First-principles data

Compound  Space group  Theory  Atomic volume [Å^3/atom]
ordered TiS0.5SeTe0.5  P3m1  rVV10  23.2